Sb4 Y2 Zn1 [P-4m2], point defect Zn_Sb⁰ (site 2 of 3), 28-atom cell, from the pure elements | PET-OMAD-S (machine-learned potential) | formation energy 0.57 eV
Ag2 Zr1 [I4/mmm] | r²SCAN | lattice constant a 3.541 Å | lattice constant c 9.018 Å | density 9.016 g/cm³ | mean distance to the nearest neighbour 2.893 Å | shortest distance between two atoms 2.866 Å
TlSO2F [P21/m] | SevenNet-0 (machine-learned potential) | volume 20.5 Å³ per atom
Ga2 Ge2 Y3 [C2/m] | HSE06 | bulk modulus 79 GPa